Computed values

With DFT (r2SCAN), we obtain for MgSn$_{2}$O$_{3}$ in Pnma a net spin moment of 0.00 μB per atom. Calculations on LiCu$_{5}$I$_{6}$ in P3m1 with hybrid DFT (HSE06) yield a computed band gap E$_{g}$ of 3.10 eV. Calculations on MnCo$_{8}$ in I4/mmm with DFT (r2SCAN) yield a density of 8.71 g/cc, an energy above the convex hull of competing phases of 44 meV/atom, an E$_{coh}$ per atom of 4.57 eV atom⁻¹ and an electronic density of states at the Fermi level N(E$_{F}$) of 0.59 per eV per atom. Calculations on Mg$_{2}$InTaO$_{6}$ in R3 with MPB, on r²SCAN+rVV10 with the gap of HSE06 yield a minimum pitch between two waveguides at 450 nm of 845 nm. With linear response in r²SCAN, we obtain for NdAuGa3 in I4mm an EPC constant λ calculated with r2SCAN of 0.38. Calculations on NaNb$_{3}$O$_{8}$ (sodium triniobate) in Pmmn with hybrid DFT (HSE06) yield a computed smallest valence-to-conduction band separation at the same k-point of 4.30 eV. Calculations on TiTaC$_{2}$ in P4/mmm with r²SCAN, from the optical spectrum yield a free-carrier plasma frequency ω$_{p}$ of 6.43 eV. Calculations on Mn$_{4}$O$_{7}$ in P$\bar{1}$ with hybrid DFT (HSE06) yield a computed band gap E$_{g}$ of 2.35 eV.